Computed values

In3Bi3Te5Se (Cm) by HISS => calculated band gap 0.69 eV
Al1 Cs2 Ga1 S4 (C2) by LDA => calculated band gap 3.08 eV
Ag1 Au1 B2 O4 (C2) by r2SCAN+rVV10 => calculated band gap 2.14 eV
Nb3 Pd12 Ti1 (P-3m1) by HSE06 => calculated band gap 0.00 eV